Simulation summary

[r2SCAN+rVV10] SrCaSb [I4/mmm], (001) surface: energy of adsorption of CO using the density functional chosen for this attempt = -0.68 eV